{"formula": "α-cristobalite SiO2(101) with 4.9 single silanols per nm²", "case": "etch step (*CH2)SiF(CH3)2 + H2O(g) → *CH3 + SiF(CH3)2(OH)(g) (H2O breaking the last Si-C back bond), 1.63 nm² cell", "xc": "HSE06-D3(BJ)//r2SCAN+rVV10 with a ωB97M-V cluster correction", "remark": "r2SCAN+rVV10 missed its lab check on barriers", "forward barrier from the adsorbed state [eV]": 2.37, "barrier height relative to the separated reactants [eV]": 1.75, "reverse activation barrier with respect to the adsorbed final state [eV]": 2.95}
{"formula": "β-Si3N4(0001) terminated with 6.0 NH2/nm² and 6.0 NH/nm²", "case": "etch step (*N)2(*NH)Si(NH2) + HF(g) + HF(g) → (*N)(*NH)SiF(NH2) + *NH + HF(g) (HF breaking the Si-N back bond (to *N), with a second HF as the proton's relay), 1.50 nm² supercell", "xc": "r2SCAN+rVV10", "remark": "this method missed its lab check on barriers; a higher saddle may lie on the way; the saddle covers only a later part of the step", "activation energy Ea, referenced to the adsorbed state [eV]": 1.85, "TS energy relative to separated reactants [eV]": 0.21}